Relaxed structures from a DFT study of interstitial Fe in Ga3AlAs4 (P-43m)

They can include metastable forms and reference structures, such as a clean host or a free molecule. Learned potentials proposed many of the starting structures, and made any amorphous part.

A periodic cell (Al6As24FeGa18, charge +2, atomic moments summing to 3.6 μB), relaxed in r2SCAN:
49
Lattice="-5.6712 -5.6712 5.6712 -5.6712 5.6712 5.6712 -5.6712 0 -11.3425" pbc="T T T"
As -7.114 1.394 -7.069
Ga -8.509 -2.834 -5.765
Al -5.61 0.036 -5.705
Ga -8.526 2.842 -5.679
As -9.944 -4.268 -4.266
As -7.071 -1.401 -4.277
As -9.945 1.43 -4.274
As -4.255 1.407 -4.221
Ga -11.35 2.842 -2.852
Ga -11.45 -2.834 -2.831
Fe -8.511 -2.84 -2.834
Ga -2.813 -0.009 -2.832
Ga -8.507 0.097 -2.846
As -9.938 -1.397 -1.404
As -4.236 -1.408 -1.406
As -12.756 1.405 -1.449
As -7.068 1.422 -1.404
As -9.93 4.223 -1.408
Al -11.398 0.038 0.039
Al -5.66 -0.002 0.005
Ga -8.482 2.838 0.002
Ga -8.499 -2.841 0.09
As -12.754 -1.446 1.409
As -7.072 -1.403 1.428
As -1.429 -1.416 1.428
As -9.894 1.395 1.397
As -4.261 1.423 1.418
As -7.081 4.261 1.413
Ga -5.672 -2.843 2.833
Ga -14.176 -0.085 2.839
Ga -8.489 0 2.849
Ga -2.853 0.001 2.82
Ga -11.244 2.827 2.831
Ga -5.671 2.838 2.834
Ga -11.337 -2.83 2.851
As -9.909 -1.42 4.242
As -4.27 -1.404 4.24
As -7.096 -4.237 4.251
As -12.733 1.401 4.276
As -7.078 1.422 4.251
Al -5.735 5.633 5.629
Ga -8.521 -2.846 5.673
Al -11.27 -0.041 5.713
Al -5.679 -0.001 5.666
Ga -8.49 2.829 5.663
As -7.11 -1.405 7.073
As -9.914 1.439 7.088
Ga -8.529 -0.004 8.499
As -9.928 -1.409 9.926

A periodic cell (Al6As24FeGa18, charge +4, atomic moments summing to 2.3 μB), relaxed in r2SCAN with forces of up to 0.15 eV/Å left:
49
Lattice="-5.6712 -5.6712 5.6712 -5.6712 5.6712 5.6712 -5.6712 0 -11.3425" pbc="T T T"
As -7.1 -1.41 -9.903
As -7.057 1.403 -7.093
Ga -8.474 -2.727 -5.672
Al -11.318 0.023 -5.688
Al -5.638 0.027 -5.651
Ga -8.473 2.756 -5.668
As -12.73 -1.404 -4.279
As -9.918 -4.228 -4.237
As -7.041 -1.391 -4.241
As -9.902 1.402 -4.238
Ga -11.217 2.94 -2.916
Ga -11.393 -2.752 -2.766
Ga -8.45 0.012 -2.827
Ga -2.82 0.014 -2.832
As -7.038 -4.196 -1.411
As -15.566 -1.391 -1.405
As -9.868 -1.408 -1.427
As -4.233 -1.372 -1.42
As -12.729 1.437 -1.424
As -7.069 1.462 -1.428
As -9.895 4.276 -1.385
Ga -8.46 -2.803 0.01
Fe -14.152 0.036 0.007
Al -11.209 0.031 0.008
Al -5.645 0.027 -0.001
Al -0.078 0.024 -0.008
Ga -8.467 2.853 0.006
As -9.872 -4.229 1.394
As -12.733 -1.396 1.415
As -7.053 -1.382 1.415
As -9.871 1.46 1.439
As -4.215 1.457 1.425
As -7.074 4.312 1.406
Ga -5.755 2.788 2.738
Ga -5.667 -2.81 2.824
Ga -8.457 0.017 2.824
Ga -2.837 0.02 2.835
Ga -11.291 2.863 2.842
Ga -11.179 -2.895 2.925
Ga -14.123 0.027 2.935
As -7.085 -4.214 4.233
As -4.25 -1.397 4.242
As -9.878 -1.35 4.264
As -7.07 1.451 4.278
Ga -8.502 2.866 5.648
Ga -8.49 -2.818 5.658
Al -11.316 0.028 5.669
As -9.919 1.472 7.081
Ga -8.485 0.034 8.388

A periodic cell (Al6As24FeGa18, charge +4, atomic moments summing to 3.6 μB), relaxed in r2SCAN:
49
Lattice="-5.6712 -5.6712 5.6712 -5.6712 5.6712 5.6712 -5.6712 0 -11.3425" pbc="T T T"
As -7.05 1.411 -7.106
Ga -8.475 -2.702 -5.673
Al -11.32 0.028 -5.685
Al -5.636 0.03 -5.655
Ga -8.474 2.751 -5.675
As -9.902 -4.216 -4.251
As -12.723 -1.399 -4.283
As -7.033 -1.379 -4.234
As -9.904 1.416 -4.239
Ga -11.236 2.94 -2.912
Ga -11.384 -2.735 -2.759
Ga -8.453 0.02 -2.833
Ga -2.822 0.008 -2.825
As -7.034 -4.204 -1.406
As -15.572 -1.39 -1.411
As -9.853 -1.398 -1.425
As -4.234 -1.384 -1.417
As -12.724 1.455 -1.419
As -7.067 1.454 -1.417
As -9.902 4.275 -1.386
Ga -8.46 -2.814 0.009
Fe -14.15 0.042 -0.001
Al -11.204 0.026 0.006
Al -5.645 0.017 -0.002
Al -0.082 0.024 -0.006
Ga -8.469 2.85 0.003
As -9.876 -4.223 1.402
As -12.729 -1.389 1.414
As -7.052 -1.385 1.415
As -1.431 -1.404 1.426
As -4.218 1.45 1.413
As -9.869 1.462 1.441
As -7.075 4.31 1.412
Ga -5.751 2.773 2.737
Ga -5.662 -2.819 2.824
Ga -8.459 0.004 2.829
Ga -2.833 0.018 2.829
Ga -11.293 2.851 2.843
Ga -11.198 -2.897 2.929
Ga -14.134 0.024 2.942
As -7.084 -4.205 4.233
As -4.252 -1.379 4.235
As -9.882 -1.361 4.262
As -7.075 1.45 4.27
Ga -8.489 -2.82 5.669
Al -11.315 0.014 5.672
Ga -8.499 2.854 5.658
As -9.921 1.463 7.079
Ga -8.488 0.02 8.401

A periodic cell (Al6As24FeGa18, atomic moments summing to 2.1 μB), relaxed in r2SCAN:
49
Lattice="-5.6712 -5.6712 5.6712 -5.6712 5.6712 5.6712 -5.6712 0 -11.3425" pbc="T T T"
Ga -8.497 0.002 -8.512
As -7.089 1.422 -7.092
Ga -8.534 -2.814 -5.695
Al -5.666 0.013 -5.679
Ga -8.516 2.837 -5.677
As -9.958 -4.258 -4.254
As -7.083 -1.386 -4.261
As -9.931 1.419 -4.256
Ga -11.352 -2.825 -2.836
Ga -5.647 -2.811 -2.811
Ga -8.506 0.01 -2.839
Ga -2.829 0.003 -2.849
Ga -11.343 2.839 -2.839
As -7.085 -4.26 -1.39
As -9.912 -1.423 -1.435
As -4.237 -1.414 -1.412
As -12.75 1.404 -1.425
As -7.082 1.418 -1.416
As -9.928 4.251 -1.413
Ga -8.508 -2.829 0
Al -11.316 -0.022 -0.026
Al -5.673 -0.002 -0.001
Ga -8.497 2.84 -0.005
As -9.922 -4.25 1.415
As -12.748 -1.424 1.403
As -7.087 -1.415 1.417
Fe -12.761 1.427 1.423
As -9.915 1.407 1.4
As -4.252 1.411 1.414
As -7.082 4.25 1.418
Ga -11.335 -2.832 2.839
Ga -5.677 -2.843 2.826
Ga -8.515 -0.01 2.838
Ga -5.675 2.823 2.831
Ga -14.202 -0.021 2.855
As -7.085 -4.259 4.249
As -4.262 -1.411 4.242
As -4.263 4.244 4.248
As -9.919 -1.425 4.26
As -7.091 1.409 4.252
Ga -8.5 -2.845 5.67
Al -11.332 -0.013 5.671
Al -5.676 -0.001 5.676
Ga -8.5 2.82 5.677
Al -5.673 5.659 5.662
As -7.095 -1.416 7.085
As -9.925 1.412 7.09
As -7.091 4.25 7.084
Ga -8.517 -0.011 8.513

A periodic cell (Al6As24FeGa18, charge -2), relaxed in r2SCAN with forces of up to 0.17 eV/Å left:
49
Lattice="-5.6712 -5.6712 5.6712 -5.6712 5.6712 5.6712 -5.6712 0 -11.3425" pbc="T T T"
Ga -8.477 -0.022 -8.534
As -9.901 -1.41 -7.095
As -7.048 1.384 -7.137
Ga -8.467 -2.881 -5.758
Al -11.326 -0.007 -5.674
Al -5.675 -0.039 -5.675
Ga -8.471 2.76 -5.716
As -10.002 -4.247 -4.298
As -9.894 1.393 -4.277
As -7.095 -1.353 -4.237
Fe -7.829 -3.609 -3.536
Ga -2.811 -0.017 -2.868
Ga -11.304 2.825 -2.887
Ga -5.632 2.759 -2.864
Ga -11.281 -2.788 -2.81
Ga -8.558 -0.057 -2.775
As -12.737 1.403 -1.534
As -7.041 -4.231 -1.361
As -15.554 -1.436 -1.427
As -4.239 -1.397 -1.426
As -7.063 1.393 -1.429
As -9.92 4.234 -1.417
As -10.041 -1.313 -1.299
Ga -8.536 -2.792 -0.057
Al -5.661 -0.004 0.003
Ga -8.463 2.821 -0.026
Al -12.112 0.741 0.765
As -9.885 -4.289 1.38
As -12.746 -1.552 1.404
As -7.059 -1.439 1.41
As -9.826 1.422 1.423
As -4.23 1.411 1.404
As -7.047 4.24 1.397
Ga -5.637 -2.841 2.824
Ga -14.161 -0.104 2.804
Ga -8.46 -0.021 2.819
Ga -11.266 2.828 2.802
Ga -5.642 2.828 2.829
As -7.067 -4.274 4.219
As -9.909 -1.442 4.216
As -7.066 1.408 4.247
Ga -8.482 -2.856 5.638
Al -11.326 -0.016 5.623
Ga -8.508 2.825 5.644
As -7.077 4.231 7.046
As -7.076 -1.44 7.054
As -9.917 1.398 7.063
Ga -8.49 -0.022 8.457
Al -11.316 -0.02 11.315

A periodic cell (Al6As24FeGa18, charge -4), relaxed in r2SCAN with forces of up to 0.12 eV/Å left:
49
Lattice="-5.6712 -5.6712 5.6712 -5.6712 5.6712 5.6712 -5.6712 0 -11.3425" pbc="T T T"
Ga -8.379 -0.007 -8.561
As -7.137 1.438 -6.995
Al -5.618 -0.012 -5.708
Ga -8.651 -2.685 -5.601
Ga -8.491 2.803 -5.441
As -7.077 -1.348 -4.245
As -10.015 1.362 -4.168
As -12.599 4.225 -4.248
As -10.233 -3.753 -4.074
Ga -2.61 -0.025 -2.85
Ga -5.678 -2.817 -2.835
Ga -8.54 -0.024 -2.793
Ga -5.478 2.571 -2.821
Ga -11.614 -2.497 -2.591
Ga -11.495 2.664 -2.596
As -4.184 -1.374 -1.5
As -9.929 4.299 -1.511
As -7.05 1.353 -1.374
As -9.984 -1.295 -1.254
As -13.218 1.253 -1.237
Ga -8.476 -2.857 -0.085
Ga -8.499 2.891 -0.081
Al -5.61 -0.047 -0.011
Fe -13.976 -0.592 0.137
Al -11.568 -0.08 0.198
Al -16.442 -0.046 0.255
As -4.142 1.363 1.327
As -9.99 1.469 1.349
As -6.962 4.184 1.348
As -9.736 -4.383 1.365
As -7.095 -1.421 1.382
As -12.592 -1.555 1.818
Ga -14.439 0.098 2.372
Ga -8.558 0.021 2.743
Ga -5.701 -2.825 2.831
Ga -5.53 2.752 2.791
As -12.873 1.37 4.069
As -9.859 -1.484 4.214
As -4.277 -1.308 4.172
As -7.092 1.424 4.173
As -6.865 -4.361 4.349
Al -11.399 -0.002 5.477
Ga -8.377 -2.867 5.601
Al -5.691 0.034 5.641
Ga -8.414 2.932 5.602
As -10.056 1.578 6.836
As -7.196 -1.265 7.066
Ga -8.752 0.15 8.268
As -9.888 -1.348 9.771

A periodic cell (Al6As24FeGa18, charge -3, atomic moments summing to 1.1 μB), relaxed in r2SCAN with forces of up to 0.12 eV/Å left:
49
Lattice="-5.6712 -5.6712 5.6712 -5.6712 5.6712 5.6712 -5.6712 0 -11.3425" pbc="T T T"
Al -5.682 0.006 -11.326
Ga -8.467 0.017 -8.518
As -9.891 -1.391 -7.082
As -7.057 1.44 -7.113
Al -5.613 0.092 -5.661
Ga -8.502 2.771 -5.668
Ga -8.446 -2.706 -5.604
Al -11.296 0.021 -5.64
As -12.729 -1.42 -4.283
As -10.05 -4.276 -4.195
As -7.04 -1.215 -4.221
As -9.944 1.45 -4.188
Ga -14.133 -0.012 -2.87
Ga -11.296 -2.768 -2.804
Ga -2.88 -0.024 -2.758
Ga -8.473 0.091 -2.777
Ga -11.377 2.863 -2.757
As -4.351 -1.492 -1.505
As -12.699 1.299 -1.451
As -15.561 -1.397 -1.397
As -9.869 -1.383 -1.374
As -7.031 1.477 -1.367
As -9.896 4.254 -1.369
As -7.041 -4.231 -1.255
Al -5.571 -0.008 -0.021
Ga -8.453 -2.792 0.068
Al -11.246 0.055 0.086
Ga -8.448 2.86 0.058
Fe -13.532 0.827 0.767
As -12.744 -1.468 1.333
As -4.219 1.446 1.425
As -9.886 -4.189 1.456
As -7.012 -1.368 1.462
As -9.777 1.432 1.481
As -7.052 4.3 1.467
Ga -12.103 2.11 2.092
Ga -11.339 -2.763 2.849
Ga -5.627 -2.822 2.848
Ga -14.125 0.04 2.944
Ga -8.399 0.038 2.893
Ga -5.643 2.862 2.858
As -7.064 -4.254 4.238
As -9.879 -1.369 4.278
As -7.031 1.464 4.324
Ga -8.55 2.93 5.638
Ga -8.464 -2.836 5.657
Al -11.289 0.025 5.742
As -9.87 1.441 7.109
As -7.088 4.251 7.086

A periodic cell (Al6As24FeGa18, charge -1, atomic moments summing to 1.7 μB), relaxed in r2SCAN with forces of up to 0.10 eV/Å left:
49
Lattice="-5.6712 -5.6712 5.6712 -5.6712 5.6712 5.6712 -5.6712 0 -11.3425" pbc="T T T"
Ga -8.472 -0.011 -8.518
As -7.079 1.42 -7.081
Ga -8.504 -2.838 -5.675
Al -5.674 0.001 -5.657
Ga -8.505 2.845 -5.679
As -9.928 1.424 -4.262
As -4.23 1.401 -4.25
As -9.928 -4.229 -4.2
As -7.093 -1.416 -4.245
Ga -11.336 2.875 -2.874
Ga -11.348 -2.793 -2.796
Ga -5.66 -2.825 -2.837
Ga -8.536 -0.011 -2.831
Ga -2.8 -0.005 -2.829
Ga -5.656 2.762 -2.794
As -12.755 1.434 -1.476
As -7.076 -4.228 -1.403
As -9.954 -1.385 -1.372
As -4.244 -1.41 -1.425
As -7.111 1.384 -1.392
As -9.934 4.257 -1.407
Ga -8.514 -2.819 0.003
Al -16.907 0.01 -0.021
Fe -14.173 -0.018 0.003
Al -11.441 0.008 0.017
Al -5.668 -0.018 -0.002
Ga -8.527 2.829 0.005
As -7.091 -1.408 1.422
As -9.959 1.414 1.407
As -4.227 1.385 1.389
As -7.084 4.243 1.403
As -12.739 -1.445 1.494
Ga -5.676 -2.824 2.833
Ga -8.537 -0.003 2.823
Ga -5.683 2.764 2.789
Ga -14.163 0.007 2.881
As -4.243 -1.413 4.242
As -7.105 1.399 4.247
As -4.267 4.23 4.171
As -7.047 -4.259 4.259
As -9.924 -1.429 4.262
Ga -8.483 -2.846 5.66
Al -11.339 0.001 5.669
Al -5.661 0.002 5.658
Ga -8.492 2.852 5.663
As -7.053 4.285 7.04
As -7.074 -1.418 7.072
As -9.933 1.445 7.069
Ga -8.517 0.004 8.45

A periodic cell (Al6As24FeGa18, charge -1, atomic moments summing to 2.6 μB), relaxed in r2SCAN:
49
Lattice="-5.6712 -5.6712 5.6712 -5.6712 5.6712 5.6712 -5.6712 0 -11.3425" pbc="T T T"
As -7.084 1.419 -7.095
Ga -8.534 -2.825 -5.703
Al -5.668 0.007 -5.678
Ga -8.509 2.816 -5.668
As -9.957 -4.258 -4.261
As -7.081 -1.4 -4.262
As -4.248 1.413 -4.259
As -9.938 1.414 -4.249
Ga -11.346 -2.832 -2.843
Ga -5.641 -2.822 -2.806
Ga -8.502 0.008 -2.839
Ga -2.819 0.008 -2.842
Ga -11.356 2.824 -2.833
Ga -5.675 2.816 -2.839
As -9.912 -1.434 -1.433
As -4.239 -1.386 -1.405
As -12.754 1.393 -1.425
As -7.091 1.417 -1.406
As -9.932 4.232 -1.412
Ga -8.503 -2.844 -0.006
Al -11.32 -0.016 -0.021
Al -5.67 0.007 0.011
Ga -8.507 2.832 0.01
As -12.746 -1.434 1.402
As -7.084 -1.416 1.413
As -1.418 -1.415 1.41
Fe -12.765 1.423 1.428
As -9.918 1.4 1.407
As -4.249 1.421 1.412
As -7.079 4.259 1.417
Ga -5.669 -2.819 2.828
Ga -8.508 -0.017 2.84
Ga -2.827 0.008 2.821
Ga -5.671 2.839 2.832
Ga -14.204 -0.015 2.854
As -7.077 -4.249 4.246
As -4.262 -1.386 4.238
As -9.927 -1.43 4.25
As -12.753 1.406 4.28
As -7.094 1.417 4.25
As -4.258 4.241 4.26
Ga -8.501 -2.829 5.667
Al -11.324 -0.013 5.673
Al -5.684 0.008 5.668
Ga -8.502 2.847 5.669
Al -5.677 5.659 5.656
As -7.093 -1.409 7.083
As -9.923 1.422 7.085
Ga -8.525 -0.015 8.507

A periodic cell (Al6As24FeGa18, charge +1, atomic moments summing to 2.9 μB), relaxed in r2SCAN:
49
Lattice="-5.6712 -5.6712 5.6712 -5.6712 5.6712 5.6712 -5.6712 0 -11.3425" pbc="T T T"
As -7.089 -1.413 -9.921
As -7.084 1.426 -7.094
Ga -8.542 -2.762 -5.73
Al -5.671 0.031 -5.668
Ga -8.522 2.838 -5.692
As -9.93 1.424 -4.258
As -9.908 -4.27 -4.242
As -7.091 -1.372 -4.249
Ga -11.343 -2.828 -2.843
Ga -5.591 -2.743 -2.81
Ga -8.525 0.022 -2.825
Ga -2.815 0.009 -2.841
Ga -11.362 2.825 -2.847
As -9.909 -1.434 -1.434
As -4.216 -1.384 -1.38
As -12.778 1.398 -1.427
As -7.082 1.42 -1.426
As -9.976 4.197 -1.362
Ga -8.495 -2.843 -0.016
Al -11.312 -0.035 -0.038
Al -5.679 0.014 0.01
Ga -8.481 2.826 0.009
As -9.909 -4.251 1.415
As -12.763 -1.423 1.42
As -7.085 -1.428 1.402
As -9.915 1.404 1.42
As -4.253 1.422 1.414
As -7.083 4.265 1.409
Fe -12.787 1.435 1.461
Ga -5.679 -2.853 2.817
Ga -11.316 -2.835 2.842
Ga -8.503 -0.034 2.842
Ga -2.828 0.016 2.825
Ga -5.677 2.833 2.821
Ga -14.263 -0.124 2.904
As -4.284 -1.39 4.22
As -12.758 1.402 4.211
As -7.09 1.415 4.236
As -4.269 4.243 4.246
As -7.075 -4.255 4.259
As -9.908 -1.434 4.262
Al -11.326 -0.012 5.649
Ga -8.492 -2.847 5.676
Al -5.684 0.013 5.671
Ga -8.485 2.818 5.677
Al -5.663 5.658 5.664
As -7.082 -1.416 7.082
As -9.925 1.416 7.076
Ga -8.534 -0.032 8.494

A periodic cell (Al6As24FeGa18, charge +3, atomic moments summing to 4.3 μB), relaxed in r2SCAN:
49
Lattice="-5.6712 -5.6712 5.6712 -5.6712 5.6712 5.6712 -5.6712 0 -11.3425" pbc="T T T"
As -7.076 1.385 -7.106
Ga -8.505 -2.726 -5.675
Al -5.668 0.006 -5.655
Ga -8.503 2.737 -5.674
As -9.93 -4.254 -4.249
As -7.062 -1.416 -4.236
As -9.932 1.387 -4.238
Ga -11.267 2.92 -2.912
Ga -11.41 -2.757 -2.766
Ga -8.476 0.002 -2.836
Ga -2.853 -0.011 -2.827
Ga -5.567 2.753 -2.76
As -9.877 -1.429 -1.428
As -4.26 -1.414 -1.417
As -12.751 1.418 -1.427
As -7.091 1.42 -1.417
As -9.928 4.242 -1.381
Ga -8.478 -2.839 0.011
Fe -14.173 0.011 -0.006
Al -11.231 0.003 0.002
Al -5.67 -0.005 -0.003
Al -0.106 0.001 -0.004
Ga -8.483 2.826 0.01
As -9.903 -4.257 1.395
As -12.749 -1.423 1.415
As -7.078 -1.414 1.412
As -1.463 -1.43 1.428
As -9.898 1.43 1.436
As -4.245 1.42 1.408
As -7.097 4.277 1.417
Ga -5.69 -2.836 2.826
Ga -8.485 -0.012 2.824
Ga -2.863 0.005 2.833
Ga -11.319 2.834 2.839
Ga -5.767 2.752 2.751
Ga -14.164 -0.002 2.94
As -7.107 -4.242 4.231
As -4.278 -1.414 4.233
As -9.912 -1.395 4.253
As -12.728 1.432 4.262
As -7.102 1.415 4.271
As -4.261 4.247 4.254
Ga -8.521 -2.846 5.653
Al -11.34 -0.013 5.671
Al -5.67 0.007 5.654
Ga -8.529 2.833 5.652
As -7.08 -1.431 7.05
As -9.949 1.435 7.076
Ga -8.517 -0.004 8.395

A periodic cell (Al6As24FeGa18, charge +1, atomic moments summing to 2.8 μB), relaxed in r2SCAN:
49
Lattice="-5.6712 -5.6712 5.6712 -5.6712 5.6712 5.6712 -5.6712 0 -11.3425" pbc="T T T"
As -7.073 -1.415 -9.895
Ga -8.49 0 -8.478
As -9.914 -1.402 -7.064
As -7.082 1.418 -7.058
As -9.906 4.243 -7.044
Ga -8.522 -2.84 -5.652
Al -11.326 0.002 -5.637
Al -5.678 0 -5.642
Ga -8.502 2.818 -5.63
As -9.908 -4.259 -4.218
As -12.728 -1.447 -4.243
As -7.119 -1.408 -4.25
As -9.92 1.414 -4.217
As -4.264 1.415 -4.221
Ga -5.686 -2.816 -2.875
Ga -2.723 0.061 -2.882
Ga -11.331 -2.856 -2.805
Ga -8.509 0 -2.804
Ga -11.321 2.84 -2.81
Ga -5.675 2.828 -2.798
Ga -14.048 -0.082 -2.728
As -4.261 -1.303 -1.515
As -7.08 -4.225 -1.368
As -9.945 -1.403 -1.403
As -12.729 1.441 -1.368
As -7.112 1.43 -1.389
As -9.926 4.264 -1.377
Ga -8.572 -2.826 0.018
Fe -5.227 -2.833 0.034
Al -16.989 -0.004 0.033
Al -11.341 -0.002 0.038
Al -5.678 0.046 0.012
Ga -8.528 2.832 0.024
As -12.746 -1.429 1.446
As -7.085 -1.436 1.421
As -9.921 1.407 1.448
As -7.074 4.22 1.424
As -4.247 1.406 1.456
Ga -5.666 -2.837 2.92
Ga -14.175 -0.031 2.852
Ga -8.512 0.014 2.887
Ga -5.642 2.843 2.862
As -7.081 -4.246 4.316
As -9.914 -1.429 4.278
As -7.06 1.414 4.274
Ga -8.521 -2.842 5.715
Al -11.327 -0.032 5.702
Ga -8.441 2.818 5.706
As -9.917 1.294 7.251

A periodic cell (Al6As24FeGa18, charge +3, atomic moments summing to 4.3 μB), relaxed in r2SCAN:
49
Lattice="-5.6712 -5.6712 5.6712 -5.6712 5.6712 5.6712 -5.6712 0 -11.3425" pbc="T T T"
As -9.93 -1.437 -7.072
As -7.081 1.369 -7.108
Ga -8.516 2.806 -5.777
Ga -8.539 -2.851 -5.658
Al -5.727 0.028 -5.601
As -9.954 -4.267 -4.253
As -7.075 -1.481 -4.251
As -4.208 1.366 -4.252
As -12.769 -1.438 -4.222
As -9.93 1.388 -4.228
Ga -11.355 -2.853 -2.832
Ga -8.508 -0.143 -2.815
Ga -2.817 -0.036 -2.796
Ga -11.482 2.804 -2.813
Fe -8.515 2.821 -2.818
As -9.941 -1.481 -1.378
As -4.249 -1.439 -1.406
As -12.811 1.367 -1.376
As -7.09 1.392 -1.4
As -9.931 4.225 -1.393
Ga -8.48 -2.855 0.028
Al -11.293 0.027 -0.031
Al -5.607 -0.076 0.079
Ga -8.504 2.807 0.146
As -12.759 -1.447 1.438
As -7.088 -1.44 1.443
As -1.444 -1.43 1.416
As -4.248 1.41 1.436
As -9.941 1.369 1.477
As -7.062 4.24 1.457
Ga -2.864 -0.038 2.842
Ga -11.206 -2.868 2.856
Ga -5.675 -2.871 2.86
Ga -8.486 -0.04 2.866
Ga -14.178 0.104 2.855
Ga -11.336 2.818 2.876
Ga -5.671 2.787 2.857
As -7.084 -4.281 4.274
As -9.9 -1.433 4.299
As -12.734 1.402 4.297
As -7.1 1.41 4.274
As -4.282 4.243 4.256
Al -5.743 -0.076 5.633
Ga -8.485 -2.877 5.691
Al -11.331 -0.029 5.701
Ga -8.527 2.798 5.694
Al -5.685 5.643 5.685
As -9.935 1.398 7.11
Ga -8.532 -0.031 8.505

A periodic cell (Al6As24FeGa18, charge +2, atomic moments summing to 3.6 μB), relaxed in r2SCAN:
49
Lattice="-5.6712 -5.6712 5.6712 -5.6712 5.6712 5.6712 -5.6712 0 -11.3425" pbc="T T T"
As -7.142 1.404 -7.126
Ga -8.567 -2.857 -5.705
Al -5.795 -0.023 -5.692
Ga -8.556 2.805 -5.701
As -9.987 -4.26 -4.286
As -7.153 -1.459 -4.262
As -9.965 1.399 -4.28
As -4.31 1.416 -4.263
Ga -11.398 -2.854 -2.866
Ga -8.568 -0.023 -2.865
Ga -11.474 2.749 -2.918
Ga -2.866 -0.02 -2.782
Ga -5.785 2.861 -2.802
As -9.986 -1.433 -1.458
As -9.991 4.215 -1.459
As -4.293 -1.441 -1.413
As -12.824 1.387 -1.425
As -7.132 1.364 -1.444
Ga -8.549 -2.776 -0.029
Al -11.39 -0.021 -0.038
Al -5.714 -0.021 -0.008
Ga -8.55 2.739 -0.022
Fe -8.542 5.646 -0.026
As -12.801 -1.446 1.37
As -7.114 -1.438 1.408
As -1.474 -1.427 1.385
As -9.969 1.364 1.399
As -4.278 1.385 1.379
As -7.105 4.211 1.417
Ga -14.229 -0.018 2.731
Ga -5.701 -2.857 2.817
Ga -8.53 -0.027 2.813
Ga -2.882 -0.032 2.818
Ga -11.305 2.865 2.761
Ga -5.621 2.752 2.872
As -7.112 -4.26 4.237
As -9.944 -1.457 4.217
As -4.299 -1.434 4.23
As -12.785 1.416 4.207
As -7.132 1.396 4.227
As -4.283 4.248 4.241
Al -11.309 -0.025 5.645
Al -5.714 -0.025 5.647
Ga -8.54 2.799 5.65
Al -5.716 5.644 5.649
Ga -8.536 -2.862 5.656
As -7.128 -1.437 7.06
As -9.956 1.401 7.079
Ga -8.542 -0.036 8.476

A periodic cell (Al6As24FeGa18, charge +1, atomic moments summing to 2.9 μB), relaxed in r2SCAN with forces of up to 0.23 eV/Å left:
49
Lattice="-5.6712 -5.6712 5.6712 -5.6712 5.6712 5.6712 -5.6712 0 -11.3425" pbc="T T T"
As -7.149 1.445 -7.109
Ga -8.543 -2.782 -5.69
Al -5.723 0.029 -5.678
Ga -8.583 2.865 -5.701
As -9.958 -4.224 -4.277
As -7.127 -1.38 -4.268
As -9.974 1.461 -4.263
Ga -11.439 -2.77 -2.865
Ga -8.531 0.052 -2.872
Ga -11.409 2.879 -2.863
Ga -5.721 -2.787 -2.848
Ga -2.856 0.012 -2.849
Fe -9.728 -4.172 -1.465
As -7.167 -4.218 -1.442
As -4.296 -1.381 -1.432
As -9.946 -1.349 -1.432
As -12.81 1.462 -1.434
As -7.128 1.453 -1.433
As -9.96 4.277 -1.433
Al -0.06 0.029 -0.013
Al -11.376 0.067 -0.026
Al -5.684 0.063 -0.025
Ga -8.532 2.867 0.002
Ga -8.496 -2.664 0.105
As -12.747 -1.434 1.337
As -9.946 -4.219 1.407
As -1.471 -1.381 1.397
As -9.969 1.462 1.411
As -4.282 1.469 1.406
As -7.119 4.279 1.408
As -7.068 -1.317 1.461
Ga -14.178 -0.099 2.7
Ga -11.376 -2.807 2.832
Ga -5.696 -2.818 2.842
Ga -2.889 0.016 2.804
Ga -8.56 0.062 2.845
Ga -5.707 2.868 2.828
As -7.136 -4.215 4.241
As -9.975 -1.371 4.238
As -4.299 -1.379 4.246
As -7.128 1.464 4.248
Ga -8.551 -2.792 5.65
Al -11.406 0.032 5.66
Al -5.708 0.046 5.655
Ga -8.551 2.871 5.653
As -7.143 -1.359 7.064
As -9.978 1.458 7.062
Ga -8.562 0.05 8.49
As -9.972 -1.369 9.908

A periodic cell (Al6As24FeGa18, charge +1, atomic moments summing to 2.9 μB), relaxed in r2SCAN with forces of up to 0.11 eV/Å left:
49
Lattice="-5.6712 -5.6712 5.6712 -5.6712 5.6712 5.6712 -5.6712 0 -11.3425" pbc="T T T"
Ga -8.519 -0.005 -8.435
As -7.119 1.455 -7.078
Ga -8.544 -2.831 -5.664
Al -5.721 0.018 -5.668
Ga -8.543 2.865 -5.664
As -9.977 -4.24 -4.256
As -7.13 -1.401 -4.258
As -9.94 1.421 -4.262
As -4.314 1.446 -4.26
As -12.777 4.198 -4.178
Ga -5.736 -2.859 -2.877
Ga -2.875 0.044 -2.881
Ga -11.371 -2.82 -2.834
Ga -8.544 -0.001 -2.832
Ga -11.286 2.789 -2.766
Ga -5.72 2.853 -2.836
As -7.138 -4.232 -1.415
As -9.967 -1.4 -1.414
As -4.315 -1.402 -1.416
As -12.8 1.428 -1.408
As -7.143 1.444 -1.428
As -9.946 4.292 -1.398
Ga -8.555 -2.82 -0.004
Al -11.383 0.008 0.004
Al -5.765 0.02 -0.005
Fe -2.787 0.032 0.045
Al -0.069 0.027 0.009
Ga -8.545 2.853 0.004
As -12.799 -1.396 1.423
As -7.142 -1.403 1.423
As -9.955 1.426 1.406
As -4.29 1.443 1.428
As -7.129 4.271 1.416
Ga -5.634 -2.765 2.781
Ga -14.218 0.022 2.826
Ga -8.556 0.015 2.836
Ga -5.737 2.892 2.879
As -7.114 -4.165 4.19
As -9.988 -1.385 4.244
As -4.296 -1.395 4.287
As -7.127 1.424 4.25
As -4.299 4.287 4.275
Ga -8.534 -2.743 5.648
Al -11.4 0.021 5.666
Al -5.721 0.026 5.69
Ga -8.537 2.805 5.687
As -7.12 -1.394 7.107
As -9.966 1.409 7.086
Ga -8.545 0.013 8.517
